Relaxed structures from a DFT study of one impact of a neutral 50 eV Ar atom on fluorinated monoclinic HfO2(-111), with 18.3 F per nm²; incident along the normal, aimed at a point 0.1 Å from the highest atom, on a line that passes 0.08 Å from F 1.8 Å above the top and 0.69 Å from Hf at the top

They can include metastable forms, forms that only their symmetry keeps from distorting, and reference structures, such as a clean host or a free molecule. Many lattices were held, and may come from another functional. Learned potentials proposed many of the starting structures, and made any amorphous part.

A slab after an impact (47 F, 36 Hf and 48 O atoms, net moment 1 μB), relaxed in r2SCAN with the first 45 atoms held:
131
Lattice="11.8704 0 0 -4.9449 11.0328 0 0 0 24.8" pbc="T T F"
F 9.338 1.95 2.002
F 3.736 5.632 2
F -1.868 9.308 2
F 6.496 1.331 2.55
F 0.893 5.012 2.549
F 7.156 8.689 2.55
F 2.478 2.905 2.79
F 8.741 6.584 2.793
F 3.136 10.257 2.793
F -0.059 2.375 2.91
F 6.208 6.051 2.912
F 0.603 9.726 2.913
F 7.902 3.656 3.112
F 2.297 7.333 3.113
F -3.308 11.009 3.113
F 10.588 0.273 3.436
F 4.982 3.952 3.436
F -0.624 7.63 3.437
O 4.238 0.622 3.831
Hf 9.644 2.478 3.787
O -1.368 4.301 3.831
Hf 4.039 6.155 3.787
O 4.898 7.978 3.832
Hf -1.566 9.832 3.787
Hf 6.326 0.195 4.047
Hf 0.721 3.875 4.045
Hf 6.986 7.552 4.046
Hf 3.796 2.488 4.232
Hf -1.809 6.166 4.234
Hf 4.457 9.844 4.234
F 8.348 0.873 4.5
F 2.743 4.551 4.499
F -2.862 8.229 4.502
Hf 0.484 0.349 4.714
Hf 6.749 4.027 4.713
Hf 1.144 7.705 4.713
F 1.806 2.053 4.871
O 5.873 2.157 4.941
F 8.072 5.729 4.874
O 0.267 5.835 4.941
F 2.467 9.407 4.875
O 6.533 9.512 4.942
O -0.677 2.062 5.205
O 5.588 5.74 5.205
O -0.017 9.419 5.206
O 2.866 6.891 5.433
O -2.713 10.567 5.447
O 8.507 3.218 5.475
O 3.8 2.938 6.193
O -1.804 6.585 6.168
O 4.496 10.306 6.168
O 7.302 7.529 6.435
O 6.605 0.251 6.486
O 0.984 3.814 6.477
O 0.235 0.261 6.827
O 6.499 3.942 6.813
O 0.854 7.63 6.803
O 4.83 7.755 7.036
Hf 5.475 2.021 7.148
Hf -0.077 5.637 7.077
Hf 6.175 9.255 7.062
O 4.21 0.439 7.261
Hf -0.271 2.294 7.318
O -1.385 4.077 7.32
Hf 5.934 5.961 7.322
Hf 0.376 9.692 7.319
Hf 8.546 3.457 7.511
O 4.022 5.36 7.506
Hf 2.897 7.174 7.476
Hf -2.663 10.832 7.491
O 9.647 1.672 7.587
O -1.556 9.026 7.579
Hf 8.323 0.115 7.686
Hf -2.862 7.463 7.707
Hf 2.739 3.82 7.768
O 2.383 9.25 7.962
O 1.809 1.852 8.099
O 8.048 5.513 8.095
O 1.672 5.589 8.161
O -3.932 9.281 8.319
O 7.251 1.96 8.388
O -1.199 6.497 8.603
O 5.125 10.147 8.607
O 4.406 2.879 8.708
F 6.411 7.393 8.908
O -0.151 2.585 9.407
O 0.495 10.134 9.383
O 5.869 5.083 9.538
O 3.509 7.714 9.468
O -2.297 10.942 9.576
O 8.934 3.621 9.736
F 0.752 7.594 9.785
O 3.098 10.97 9.853
O -3.125 7.302 9.956
Hf 7.829 5.35 10.144
Hf 1.612 1.687 10.193
F 0.03 5.062 10.248
Hf 2.137 9.086 10.171
F -4.778 11 10.241
O 2.344 3.674 10.254
Hf 5.002 6.847 10.458
Hf -1.082 6.987 10.522
Hf 5.045 10.515 10.494
F 5.788 1.453 10.63
Hf -3.417 9.311 10.593
Hf 4.593 3.609 10.655
O 9.882 1.39 10.846
Hf 7.864 1.89 10.762
F 6.179 8.794 10.815
F 3.524 1.742 11.037
Hf -1.155 3.302 11.032
O -1.431 8.902 11
Hf -0.606 10.796 11.079
F 6.83 3.658 11.211
O 3.845 5.409 11.193
F -2.197 5.42 11.399
F 6.803 6.329 11.601
F 2.319 7.316 11.638
F 3.831 9.317 11.592
Hf 1.784 5.348 11.653
F 0.378 1.991 11.79
F 1.095 9.696 11.776
F -2.867 11.021 11.798
F 9.068 3.135 12.223
F 0.093 6.636 12.154
F 7.641 0.932 12.379
F 0.05 4.193 12.412
F -3.794 8.707 12.358
F 4.755 3.243 12.517
F 4.468 0.129 12.93
F 2.291 4.906 13.384
